Computed values

crystal & symmetry & functional & result & observed \\
\hline
CuNpS2 & P21/c & r²SCAN with independent particles and HSE06's gap, at long wavelengths & long-wave birefringence by independent particles 0.182; long-wave refractive index by independent particles 3.06 & - \\
Cu₂Al₂Se₃S & C2 & r²SCAN with independent particles and HSE06's gap, at long wavelengths & long-wave birefringence by independent particles 0.035; long-wave refractive index by independent particles 2.47 & - \\
Sb₂OS₂ (antimony oxysulfide) & P-1 & r²SCAN with independent particles and HSE06's gap, at long wavelengths & long-wave birefringence by independent particles 0.170; long-wave refractive index by independent particles 2.99 & refractive index = 2.75 (kermesite, at 589 nm, anisotropic crystal) \\
Mg₃Te₂Se & R-3m & an independent-particle absorption spectrum (r²SCAN, shifted to G0W0's gap) & long-wave birefringence by independent particles 0.021; spread of the onset of absorption between polarisations 0.17 eV; long-wave refractive index by independent particles 2.57; electronic permittivity by independent particles 6.59; calculated height of the onset of absorption above the band gap 0.84 eV & - \\
ZrSnO₄ & P2/c & r²SCAN with independent particles and HSE06's gap, at long wavelengths & long-wave birefringence by independent particles 0.060; long-wave refractive index by independent particles 2.01 & - \\
rhodochrosite (MnCO3) & R-3c & r²SCAN with independent particles and HSE06's gap, at long wavelengths & long-wave birefringence by independent particles 0.189; long-wave refractive index by independent particles 1.74 & size of the birefringence = 0.219 (rhodochrosite, at 589 nm), refractive index = 1.738 (calcite type, geometric mean of ordinary (twice) and extraordinary indices) \\
As2Te2S & R-3m & an independent-particle absorption spectrum (r²SCAN+rVV10, shifted to G0W0's gap) & long-wave birefringence by independent particles 0.910; spread of the onset of absorption between polarisations 0.02 eV; long-wave refractive index by independent particles 5.46; electronic permittivity by independent particles 29.83; limiting solar efficiency of a film 100 nm thick 23.3 %; calculated height of the onset of absorption above the band gap 0.18 eV & - \\
Gd₂TiO₅ & Pnma & r²SCAN+U with independent particles and r²SCAN+U's gap, at long wavelengths & long-wave birefringence by independent particles 0.020; long-wave refractive index by independent particles 2.11 & - \\
CuSbS₃ & R-3 & r²SCAN+rVV10 with independent particles and HSE06's gap, at long wavelengths & long-wave birefringence by independent particles 0.582; long-wave refractive index by independent particles 3.26 & - \\
Cu₂CdO₄ & I4₁/a & r²SCAN with independent particles and HSE06's gap, at long wavelengths & long-wave birefringence by independent particles 0.594; long-wave refractive index by independent particles 2.80 & - \\
Cu2BeSiTe4 & I-42m & r²SCAN with independent particles and HSE06's gap, at long wavelengths & long-wave birefringence by independent particles 0.091; long-wave refractive index by independent particles 3.06 & - \\
InGa₃N₄ & Cm & r²SCAN with independent particles and G0W0's gap, at long wavelengths & long-wave birefringence by independent particles 0.037; long-wave refractive index by independent particles 2.31 & - \\
In₂Se₅ & C2/m & r²SCAN with independent particles and HSE06's gap, at long wavelengths & long-wave birefringence by independent particles 0.812; long-wave refractive index by independent particles 3.22 & - \\
YAlCO & R-3m & r²SCAN with independent particles and HSE06's gap, at long wavelengths & long-wave birefringence by independent particles 0.085; long-wave refractive index by independent particles 2.61 & - \\
MgMo₂O₄ & Fd-3m & r²SCAN+U with independent particles and r²SCAN+U's gap, at long wavelengths & long-wave birefringence by independent particles 0.009; long-wave refractive index by independent particles 2.14 & - \\
K2Zn3Se4 & Ibam & r²SCAN with independent particles and HSE06's gap, at long wavelengths & long-wave birefringence by independent particles 0.049; long-wave refractive index by independent particles 2.23 & - \\
Cd₂SiO₄ (cadmium orthosilicate) & R-3 & r²SCAN with independent particles and HSE06's gap, at long wavelengths & long-wave birefringence by independent particles 0.024; long-wave refractive index by independent particles 1.71 & Cd2SiO4 (Fddd): size of the birefringence = 0.014 (at 589 nm) \\
SnGeO₄ & Cmmm & r²SCAN with independent particles and HSE06's gap, at long wavelengths & long-wave birefringence by independent particles 0.077; long-wave refractive index by independent particles 1.94 & - \\
orthorhombic perovskite calcium titanate & - & r²SCAN with independent particles and HSE06's gap, at long wavelengths & long-wave birefringence by independent particles 0.004; long-wave refractive index by independent particles 2.23 & size of the birefringence = 0.017 (perovskite, at 589 nm), refractive index = 2.34 (perovskite, mean index) \\
orthorhombic ZnSiN2 & Pna21 & r²SCAN with independent particles and HSE06's gap, at long wavelengths & long-wave birefringence by independent particles 0.030; long-wave refractive index by independent particles 2.10 & ZnSiN2 (Pna21): refractive index = 2.18 (film, at 676.4 nm, in the basal plane, TM guided mode, assumed to be n_y) \\
Zn₂Sn₂SbP₃ & C2 & r²SCAN with independent particles and G0W0's gap, at long wavelengths & long-wave birefringence by independent particles 0.165; long-wave refractive index by independent particles 3.40 & - \\
double perovskite NiMnIn₂O₆ & - & r²SCAN+rVV10 with independent particles and HSE06's gap, at long wavelengths & long-wave birefringence by independent particles 0.042; long-wave refractive index by independent particles 2.39 & - \\
Li₂SnSe₃ & Cc & an independent-particle absorption spectrum (r²SCAN, shifted to HSE06's gap) & long-wave birefringence by independent particles 0.039; spread of the onset of absorption between polarisations 0.26 eV; long-wave refractive index by independent particles 2.31; electronic permittivity by independent particles 5.34; calculated height of the onset of absorption above the band gap 0.07 eV & - \\
AgPtPS₂ & Cmc2₁ & r²SCAN with independent particles and HSE06's gap, at long wavelengths & long-wave birefringence by independent particles 0.058; long-wave refractive index by independent particles 3.59 & - \\
FeTiO₃ (iron(II) titanate) & P-1 & r²SCAN+U with independent particles and r²SCAN+U's gap, at long wavelengths & long-wave birefringence by independent particles 0.152; long-wave refractive index by independent particles 2.39 & FeTiO3 (ilmenite, R-3): refractive index = 2.7 (at 589 nm, in the basal plane) \\
CdZnSb₂ & P2₁2₁2₁ & an independent-particle absorption spectrum (r²SCAN, shifted to HSE06's gap) & long-wave birefringence by independent particles 0.259; spread of the onset of absorption between polarisations 0.30 eV; long-wave refractive index by independent particles 4.49; electronic permittivity by independent particles 20.13; calculated height of the onset of absorption above the band gap 0.29 eV & - \\
Mg₃ZnTe₄ & P-43m & r²SCAN with independent particles and G0W0's gap, at long wavelengths & long-wave birefringence by independent particles 0.000; long-wave refractive index by independent particles 2.26 & - \\
Y₂Ge₂O₇ (yttrium pyrogermanate) & P4₃2₁2 & r²SCAN with independent particles and HSE06's gap, at long wavelengths & long-wave birefringence by independent particles 0.019; long-wave refractive index by independent particles 1.81 & refractive index = 1.84 \\
wurtzite magnesium selenide & - & r²SCAN with independent particles and HSE06's gap, at long wavelengths & long-wave birefringence by independent particles 0.017; long-wave refractive index by independent particles 2.08 & MgSe (halite type, Fm-3m): refractive index = 2.48 (at 589 nm) \\
Ca₂V₃O₈ & C2/m & r²SCAN+U with independent particles and r²SCAN+U's gap, at long wavelengths & long-wave birefringence by independent particles 0.451; long-wave refractive index by independent particles 2.33 & - \\
ScAl(BO₃)₂ & R-3 & r²SCAN with independent particles and HSE06's gap, at long wavelengths & long-wave birefringence by independent particles 0.052; long-wave refractive index by independent particles 1.77 & - \\
TiTaO₄ & I4₁md & r²SCAN+U with independent particles and r²SCAN+U's gap, at long wavelengths & long-wave birefringence by independent particles 0.175; long-wave refractive index by independent particles 2.35 & - \\